DFT results

Calculations on the (110) surface of Ge (space group Ia-3) (4.9 Å film, hydrogen-capped) with PBEsol yield an excess energy per unit surface area vs. the bulk and free H2 molecules of 0.372 J/m2.